Simulation summary

the study of adsorption in HSE06 (starting from r2SCAN's structures) predicts that a (10-10)-oriented surface of hexagonal AlZr₃N₂ (P6₃/mmc, #194) has a CO adsorption energy (HSE06) of -1.721 eV.
the study of adsorption in HSE06 (starting from r2SCAN+rVV10's structures) predicts that a (111)-oriented surface of cubic Na₈SnSb₄ (Fd-3m, #227) has a CO adsorption energy (HSE06) of -0.14 eV.